Calculated properties

compound	case	theory	remark	s-orbital spin population in the atom's PAW sphere [electrons]	p-electron spin moment of the atom within its PAW sphere [electrons]
amorphous InGaZnO4	O atom (neighbours Ga at 1.90 Å (which has 4 O), Ga at 1.91 Å (4 O), Zn at 2.06 Å (4 O); 2.42 Å from the defect) at interstitial H (charge 0; as H on metal; nearest metals Zn at 1.6 Å, In at 2.0 Å, Zn at 2.5 Å, Zn at 2.7 Å and Ga at 3.0 Å)	HSE06 on r2SCAN geometries	a learned potential made the glass; the structure isn't a minimum in HSE06; this form is never the stable one in HSE06	0.005	0.123